Calculated properties

We ran r2SCAN+rVV10 on a loss peak (mostly the O-H stretch of OH bonded to Si) in the infrared difference spectrum (after less before, reacting groups only, field normal to the surface, 20 cm-1 line width) of the step Si-O-H* + HfCl4 → Si-O-HfCl3* + HCl (earlier: SiCl4 binds at O-H and loses Cl as HCl, then H2O replaces the grafted group's Cl with OH, releasing HCl (three times)) on OH-terminated α-cristobalite SiO₂(101) with 4.9 single Si-OH groups per nm² (slab model with a cell area of 1.6 nm²) (remark: not checked against measurements; the product may have lower forms) and found that its infrared intensity lost (per cell, as that of one line of the same height) is 43 km/mol.